Simulation summary

r2SCAN+rVV10 predicts that NH2 adsorbed on bare tetragonal SrTiO3(001), SrO-ended (coverage 0.83 per nm², intact) (remark: the real surface's reconstruction is left out) has a shortest N(adsorbate)-Sr(surface) bond length of 2.61 Å and a largest adsorption-induced change in N-H bond length of -0.008 Å.